Calculated properties

## hafnium sulfide HfS3 in P2_1/m, monoclinic, (001) surface, top layer 2 S, then Hf
r²SCAN+rVV10 results
cleavage energy E_cl: 21.4 meV/Å²
direction-averaged surface stress (tensile positive): 0.0 N/m

## hafnium titanium sulfide Hf2TiS6 in C2/m, monoclinic, (20-1) surface, top layer 3 S, then Hf2Ti
r²SCAN+rVV10 results
cleavage energy E_cl: 20.4 meV/Å²
direction-averaged surface stress (tensile positive): 0.0 N/m

## Te2SO7 in Pmn21, (010) surface, ending in O over S (out of SO2), 2 O (out of SO2), O and 2 Te
r²SCAN+rVV10 results
cleavage energy E_cl: 62.1 meV/Å²
lowest empty surface level below the bottom of the conduction band: 0.15 eV
direction-averaged surface stress (tensile positive): 0.1 N/m

## neodymium telluride NdTe3 in Cmcm, orthorhombic, (010) surface, top layer 2 Te, then Nd
r²SCAN+rVV10 results
cleavage energy E_cl: 22.7 meV/Å²
direction-averaged surface stress (tensile positive): 0.0 N/m

## zirconium titanium selenide Zr2TiSe6 in C2/m, monoclinic, (20-1) surface, top layer 3 Se, then Zr2Ti
r²SCAN+rVV10 results
cleavage energy E_cl: 21.1 meV/Å²
direction-averaged surface stress (tensile positive): 0.0 N/m

## lanthanum iodide LaI3 in Cmcm, orthorhombic, (010) surface, top layer I, then 2 I
r²SCAN+rVV10 results
cleavage energy E_cl: 15.3 meV/Å²
direction-averaged surface stress (tensile positive): 0.0 N/m

## W3Te2Se4 in P-6m2, (0001) surface, ending in Se over W, Se and Te
r²SCAN+rVV10 results
cleavage energy E_cl: 15.5 meV/Å²
direction-averaged surface stress (tensile positive): 0.0 N/m

## As2Te2S in R-3m, rhombohedral, (0001) surface, top layer Te, then As
r²SCAN+rVV10 results
cleavage energy E_cl: 21.8 meV/Å²
direction-averaged surface stress (tensile positive): 0.1 N/m

## strontium iridium silicide SrIrSi in P4/nmm, tetragonal, (001) surface, top layer Sr, then Si
r²SCAN+rVV10 results
cleavage energy E_cl: 52.2 meV/Å²
direction-averaged surface stress (tensile positive): 0.2 N/m

## PtTe2 in P-3m1, (0001) surface, ending in Te over Pt
r²SCAN+rVV10 results
cleavage energy E_cl: 33.2 meV/Å²
direction-averaged surface stress (tensile positive): 1.0 N/m

## Bi2AlSe2BrCl4 in P-1, triclinic, (001) surface, top layer a half layer of Cl, then Al, 2 Cl, a half layer of Cl and Se
r²SCAN+rVV10 results
cleavage energy E_cl: 30.1 meV/Å²
direction-averaged surface stress (tensile positive): 0.1 N/m

## C2H3KS3 in P21/c, (100) surface, ending in H over 2 H, C and 2 S
r²SCAN+rVV10 results
cleavage energy E_cl: 15.9 meV/Å²
direction-averaged surface stress (tensile positive): 0.0 N/m

## Pr(HPO3)(H2PO2)·2H2O in P2_12_12_1, orthorhombic, (001) surface, top layer H, then H and H
r²SCAN+rVV10 results
cleavage energy E_cl: 22.5 meV/Å²
direction-averaged surface stress (tensile positive): -0.1 N/m

## 1T-VS2 in P-3m1, (0001) surface, ending in S over V
r²SCAN+rVV10 results
cleavage energy E_cl: 25.1 meV/Å²
direction-averaged surface stress (tensile positive): 0.2 N/m

## Ge5As2Te8 in P-3m1, trigonal, (0001) surface, top layer Te, then As
r²SCAN+rVV10 results
cleavage energy E_cl: 21.9 meV/Å²
direction-averaged surface stress (tensile positive): 0.3 N/m

## tantalum platinum telluride TaPtTe5 in Cmcm, orthorhombic, (010) surface, top layer Te, then 2 Te
r²SCAN+rVV10 results
cleavage energy E_cl: 22.2 meV/Å²
direction-averaged surface stress (tensile positive): 0.1 N/m